1. GaFeNd3Se7 (P63, hexagonal): r2SCAN shifted to the HSE06 gap refractive index extrapolated to infinite wavelength 2.59, ε_inf 6.72, 589 nm refractive index 2.75, long-wavelength birefringence 0.035, Δn(589 nm) 0.059, threshold energy for direct absorption of 1 per micrometer 2.60 eV
2. SrLaTeSe (R3m): r2SCAN+rVV10 CIELAB lightness L* 42, a* value 6, CIE b* -9, C*ab 11
3. TmLaS3 (Pnma, orthorhombic): DFT (r2SCAN) closest Tm–S contact distance 2.60 angstrom, closest La–S contact distance 2.86 angstrom
4. Ba2GeTe2F2 (P-4m2): r2SCAN+rVV10 Ba-site Vzz 5.76 ×10²¹ V/m², Ba quadrupolar asymmetry parameter ηQ 0.21, absolute value of eQV_zz/h at the barium nucleus 32.9 MHz, highest pure quadrupole resonance frequency of barium 16.6 MHz, Ge-site Vzz -1.14 ×10²¹ V/m², Ge quadrupolar asymmetry parameter ηQ 0.00